Simulation summary

Task: estimate the PET-OMAD-S (machine-learned potential) result for InN (F-43m).
Answer: longitudinal speed of sound in a polycrystal 5.382 km/s, transverse speed of sound in a polycrystal 2.739 km/s and elastic Debye temperature 366.2 K
Experiment gives InN (P63mc) a Debye temperature of 660 K (298 K).

Q: What does SCC-DFTB (tight binding) give for the hcp Ag(11-20) surface (thickness t = 4.3 Å)?
A: The surface energy is 1.24 J/m².
Experimentally, Ag (Fm-3m) has a mean surface energy of 1.14 J/m² (crystal-vapor).

Q: What does MACE-MPA-0 (machine-learned potential) give for ZrTiO4 (I41/a)?
A: The volume is 11.2 Å³ per atom.

Task: estimate the PBEsol result for arsenic replacing selenium (As_Se) in pyrite-type ZnSe2 (Pa-3) (substituted fraction x = 1/16).
Answer: lattice constant a 6.236 Å, mean distance from the doped site to its 4 nearest neighbours 2.481 Å and change in volume per atom -0.384 %

Task: estimate the AM05 result for the (11-20) surface of Ca2SbBr (P-6m2) (5.3 Å film).
Answer: surface energy 0.31 J/m²

Task: estimate the LDA result for a (001) slab of TiO2(B) (thickness t = 12.7 Å) (remark: doubtful: it includes the strain energy of another functional's geometry).
Answer: surface energy 0.89 J/m²
When TiO2 (rutile, P42/mnm) is measured, the mean surface energy is 2.2 J/m² (calorimetry).

Q: What does PBEsol give for IrPd3 (P21/m)?
A: The lattice constant a is 5.474 Å, the lattice constant b is 3.863 Å, the lattice constant c is 6.094 Å, the density is 14.74 g/cm³, the mean distance to the nearest neighbour is 2.679 Å and the β of the conventional cell is 116.6 °.

Task: estimate the r2SCAN result for the Ge2Sb2Te5(010) surface (Cm) (thickness t = 12.0 Å).
Answer: electron affinity 4.01 eV

Q: What does HSE06@PBE give for Hf2SnSiO8 (I-4m2)?
A: The theoretical widest gap near the Fermi level is 5.358 eV and the theoretical gap between filled and empty levels is 5.358 eV.

Task: estimate the HSE06 result for the Ga3PAsSb(010) surface (Imm2) (thickness t = 4.1 Å).
Answer: electron affinity 3.51 eV

Q: What does optB88-vdW give for neutral interstitial germanium (Ge_i) in ordered Si0.5Ge0.5 (Pmna) (Ge-rich chemical potentials, 32 atoms per supercell, biaxial ε_∥ = -3% in (001)) (remark: doubtful: it includes the strain energy of another functional's geometry)?
A: The formation energy is 3.99 eV.

Task: estimate the PBE result for nitrogen replacing oxygen (N_O) (site 8 of 8) in VS2O8 (R3) (substituted fraction x = 1/24).
Answer: net spin moment of the cell 2 μB and largest spin moment on one atom 0.792 μB

Q: What does PW91 give for MnP-type MoAs (remark: doubtful: it includes the strain energy of another functional's geometry)?
A: The formation energy is -0.22 eV per atom.

Task: estimate the HSE06@PBE result for the wurtzite MgTe(10-10) surface (P63mc) (thickness t = 15.8 Å).
Answer: ionization energy 6.34 eV

Task: estimate the PBEsol result for a neutral vacant carbon site (Vac_C) (site 3 of 3) in Ta3Ti2C5 (C2/m) (30-atom host supercell).
Answer: density of states within about 0.4 eV of the Fermi level 0.299 states/eV per atom

Q: What does MACE-MPA-0 (machine-learned potential) give for TaNb3O8 (Cmmm)?
A: The lowest optical phonon at the zone centre (negative if imaginary) is 41.56 cm⁻¹.

Task: estimate the HSE06@PBE result for ordered Cd0.5Zn0.5Te (P3m1).
Answer: theoretical widest gap near the Fermi level 1.542 eV and theoretical gap between filled and empty levels 1.542 eV

Q: What does PBEsol give for the AuAsTe2(11-20) surface (P3m1) (thickness t = 7.0 Å)?
A: The electron affinity is 4.48 eV.

Q: What does PBEsol give for the orthorhombic PdSi(001) surface (thickness t = 6.1 Å)?
A: The mean distance to the nearest neighbour is 2.409 Å, the distance between the film's outermost nuclei is 4.890 Å and the shortest distance between two atoms is 2.404 Å.

Q: What does PET-OMAD-S (machine-learned potential) give for a neutral W vacancy (next to 2 Se and 4 Te) in WSeTe (Cm) (24-atom cell, from the pure elements) (remark: doubtful: it includes the strain energy of another functional's geometry)?
A: The formation energy is 2.56 eV.

Q: What does r2SCAN give for carbon replacing nitrogen (C_N) (site 1 of 6) in InGaAl4N6 (Cm) (substituted fraction x = 1/24)?
A: The substitution energy is 4.65 eV.

Task: estimate the PBEsol result for VNiSi (F-43m).
Answer: lowest optical phonon at the zone centre (negative if imaginary) 281.8 cm⁻¹

Task: estimate the LDA result for a freestanding sheet of orthorhombic GeS (Pnma) (3 monolayers) (remark: doubtful).
Answer: hole mass (harmonic mean over directions) 1.885 m_e

Task: estimate the PBE result for a (001) slab of SiO2 (thickness t ≈ 9 Å).
Answer: ionization energy 8.13 eV